Computed values

crystal & theory & remark & static dielectric constant \\
\hline
amorphous Hf72Si28 oxide & r2SCAN & a learned potential made the glass & 13.6 \\
amorphous Sn34Ga33In33 oxide & r2SCAN & a learned potential made the glass & 14.7 \\
amorphous As7Se93 & r2SCAN & a learned potential made the glass & 8.38 \\
a-Hf–Sc–Y–O (16.2 at.% Hf, 16.2 at.% Sc, 4.4 at.% Y and 63.2 at.% O) & r2SCAN & a learned potential made the glass & 19.6 \\
amorphous Si19As15Sb12S54 & r2SCAN & a learned potential made the glass & 8.18 \\
a-Sn–Ga–Ge–W–O (24.7 at.% Sn, 4.7 at.% Ga, 2 at.% Ge, 2 at.% W and 66.6 at.% O) & r2SCAN & a learned potential made the glass & 13.3 \\
a-Al–Zn–B–O (21.7 at.% Al, 16.9 at.% Zn, 4.8 at.% B and 56.6 at.% O) & r2SCAN & a learned potential made the glass & 8.81 \\
a-Zr–La–O–N (34.2 at.% Zr, 3.8 at.% La, 37.8 at.% O and 24.2 at.% N) & r2SCAN & a learned potential made the glass & 28.4 \\
a-B–Mg–O (23.4 at.% B, 20.8 at.% Mg and 55.8 at.% O) & r2SCAN & a learned potential made the glass & 7.35 \\
a-GeAsTe (atomic ratio Ge:As:Te = 17:20:63) & r2SCAN & a learned potential made the glass & 24.8 \\
a-GaSiSe (atomic ratio Ga:Si:Se = 8:29:63) & r2SCAN & a learned potential made the glass & 6.63 \\
amorphous Zr85Hf15 oxynitride with 9% N & r2SCAN & a learned potential made the glass & 23.7 \\